Computed values

When a rutile TiO2 supercell (16 formula units) with 2 In and 1 W substituting for Ti atoms (energetically most favorable arrangement found, no external stress, P1 space group, axes of the rutile parent cell with a ≤ b, single-domain fixed-cell response at 0 K) is calculated with PBEsol (remark: the same calculation in r2SCAN+rVV10 missed its lab check; the rutile cell can't hold a distortion that may lower it; the cell is polar, so this may be a frozen ferroelectric's response; undoped rutile TiO2 comes out much too soft), the mean static permittivity is 152, the static permittivity along a is 99.7, the static permittivity along b is 102 and the static permittivity along c is 254.
When a (001) superlattice composed of the perovskites BaTiO3 and BaSnO3 (1 and 1 cation planes in turn, stress-free, space group Amm2, pseudocubic axes a ≤ b, single domain at 0 K and fixed strain) is calculated with PBEsol (remark: the same calculation in r2SCAN+rVV10 missed its lab check), the mean static permittivity is 26.5, the static permittivity normal to the layers is 29.1, the static permittivity along a is 25.2, the static permittivity along b is 25.2 and the static permittivity along c is 29.1.